Simulation summary

## Si (silicon) (Fd-3m, cubic), periodically ordered alloy containing 1 C_Si per 32 Si lattice sites, Si31C (I-43m), uncharged cell, pure shear stress on (111) along [11-2], other stresses zero
DFT-r2SCAN results
strain perpendicular to the slip plane at a shear strain of 42%: -1.9 %

## SiO2 (silica) (P3_121, trigonal), alpha-quartz lattice, isotropic in-plane tensile strain on (10-10), stress-free in the perpendicular direction
DFT-r2SCAN results
perpendicular strain ε_⊥ at an in-plane biaxial strain of 0.8%: -0.3 %
perpendicular strain ε_⊥ at an in-plane biaxial strain of 2%: -0.4 %
perpendicular strain ε_⊥ at an in-plane biaxial strain of 4%: -0.4 %
perpendicular strain ε_⊥ at an in-plane biaxial strain of 4.5%: -0.2 %
perpendicular strain ε_⊥ at an in-plane biaxial strain of 5%: -0.1 %
perpendicular strain ε_⊥ at an in-plane biaxial strain of 6%: -0.5 %

## AlN (P63mc), wurtzite structure, under a constant hydrostatic pressure of 8 GPa, in shear on (0001) along [1-100], other stresses relaxed, stress and strain counted from the hydrostatic state
DFT-r2SCAN results
strain perpendicular to the slip plane at a shear strain of 1.4%: 0.0 %
strain perpendicular to the slip plane at a shear strain of 3.5%: 0.1 %
strain perpendicular to the slip plane at a shear strain of 7%: 0.3 %
strain perpendicular to the slip plane at a shear strain of 10.5%: 0.6 %
strain perpendicular to the slip plane at a shear strain of 14%: 1.0 %
strain perpendicular to the slip plane at a shear strain of 17.5%: 1.4 %

## Al (aluminum) (Fm-3m, cubic), (111)[11-2] shear with a fixed superimposed hydrostatic pressure of 4 GPa, other stresses relaxed to their hydrostatic values, stress and strain in excess of the hydrostatic preload
DFT-r2SCAN results
strain perpendicular to the slip plane at a shear strain of 1.4%: 0.0 %
strain perpendicular to the slip plane at a shear strain of 3.5%: 0.1 %
strain perpendicular to the slip plane at a shear strain of 7%: 0.4 %
strain perpendicular to the slip plane at a shear strain of 10.5%: 0.9 %
strain perpendicular to the slip plane at a shear strain of 14%: 1.5 %

## GaN (P63mc), wurtzite structure, in shear on (10-11) along [-12-10], other stresses relaxed
DFT-r2SCAN results
strain perpendicular to the slip plane at a shear strain of 21%: 0.7 %
strain perpendicular to the slip plane at a shear strain of 24.5%: 0.9 %
strain perpendicular to the slip plane at a shear strain of 28%: 1.3 %
strain perpendicular to the slip plane at a shear strain of 31.5%: 1.6 %
strain perpendicular to the slip plane at a shear strain of 33.2%: 1.9 %
strain perpendicular to the slip plane at a shear strain of 35%: 2.1 %

## TaN (tantalum nitride) (P-6m2, hexagonal), WC structure, sheared on the (10-10) plane in the [-12-10] direction, all other stresses zero
DFT-r2SCAN results
strain perpendicular to the slip plane at a shear strain of 1.4%: 0.0 %
strain perpendicular to the slip plane at a shear strain of 3.5%: 0.1 %
strain perpendicular to the slip plane at a shear strain of 7%: 0.4 %
strain perpendicular to the slip plane at a shear strain of 10.5%: 0.9 %
strain perpendicular to the slip plane at a shear strain of 14%: 1.6 %
strain perpendicular to the slip plane at a shear strain of 17.5%: 2.4 %

## Cu (copper) (Fm-3m, cubic), under (111)[11-2] shear, all other stress components relaxed
DFT-r2SCAN results
strain perpendicular to the slip plane at a shear strain of 1.4%: 0.0 %
strain perpendicular to the slip plane at a shear strain of 3.5%: 0.0 %
strain perpendicular to the slip plane at a shear strain of 7%: 0.1 %
strain perpendicular to the slip plane at a shear strain of 10.5%: 0.2 %
strain perpendicular to the slip plane at a shear strain of 12.2%: 0.3 %
strain perpendicular to the slip plane at a shear strain of 14%: 0.3 %

## WSi2 (tungsten disilicide) (I4/mmm, tetragonal), C11b crystal, shear plane (001), shear direction [110], cell otherwise free to relax
DFT-r2SCAN results
strain perpendicular to the slip plane at a shear strain of 21%: 1.8 %
strain perpendicular to the slip plane at a shear strain of 24.5%: 2.7 %
strain perpendicular to the slip plane at a shear strain of 28%: 3.6 %
strain perpendicular to the slip plane at a shear strain of 29.8%: 4.0 %